Simulation summary

At the PBEsol level, ZnSiN2 [R-3m] (+1.5% uniaxial strain along [0001]) shows a theoretical bandgap of 2.2 eV.

According to PET-OMat-S+D3(BJ) (machine-learned potential), Mg3NBi [Pm-3m] has a bulk modulus B$_0$ of 79 GPa.

According to AM05, TiCrRu5Ir [Amm2, no. 38] (at 16 GPa) has a DOS near E$_F$ (about ±0.2 eV) of 0.964 states/eV per atom.

According to rMS-RPBEl, orthorhombic W$_3$Nb [Ama2, orthorhombic] (remark: doubtful: it includes the strain energy of another functional's geometry) has a formation energy of 0.1 eV per atom.

At the revTPSS level, Sn2GeSi [P-4m2] shows a cell volume per atom of 28 Å3/atom.

According to HSE06, hexagonal LaCuAs [P-6m2, hexagonal] (remark: doubtful: it includes the strain energy of another functional's geometry) has a formation energy of -1.1 eV per atom.

According to WC, tetragonal CaAuCuGe$_2$ [I-4m2, tetragonal] has a DOS near E$_F$ (about ±0.2 eV) of 0.312 states/eV per atom.

According to LDA (VWN), trigonal MoPtTe$_4$ [P-3m1, trigonal] has a net magnetization of 0.0 Bohr magnetons per atom.

At the r2SCAN level, hexagonal ZrRh$_2$ [P6$_3$/mmc, hexagonal] shows a cell volume per atom of 16 Å3/atom.

According to SOGGA, tetragonal Na$_2$GeN$_2$ [I4/mmm, tetragonal] ((100)-plane biaxial strain: -1.5%) has a cell volume per atom of 16 Å3/atom.

According to PET-OMat-S (machine-learned potential), CrCu2ScN [P4/mmm] has a formation energy of 0.1 eV per atom.

According to HSE06, rhombohedral ZnSnPAs [R3m, rhombohedral] has a theoretical minimum direct band gap of 0.552 eV and a hole conductivity effective mass (directional harmonic mean) of 0.160 m_e.

According to r2SCAN, orthorhombic Ga$_3$AlPAs$_3$ [Pmm2, orthorhombic] ((001)-plane biaxial strain: +1.5%) has a cell volume per atom of 23 Å3/atom.

According to r2SCAN, tetragonal Ca$_3$AgGa$_2$ [P4/mmm, tetragonal] has a c-axis resistivity–mean free path product of 16.70 10⁻¹⁶ Ω m².

According to PBEsol, tetragonal Cd$_3$S$_2$Te [I-4m2, tetragonal] has a Γ-point frequency of the computational cell's topmost phonon branch of 273.9 cm^-1.

According to PBEsol, LaMo2Sn2C [P4/mmm] has a lowest zone-center optical phonon frequency (negative if imaginary) of 38.47 cm^-1.